DFT results

α-quartz-type boron arsenate | r²SCAN | number of 2p electrons per boron atom in filled states: 1.1 | occupied B 2p band centre relative to the VBM: -5.82 eV | number of 4s electrons per arsenic atom in filled states: 0.6 | occupied As 4s band centre relative to the VBM: -9.75 eV | number of 4p electrons per arsenic atom in filled states: 1.2 | occupied As 4p band centre relative to the VBM: -5.47 eV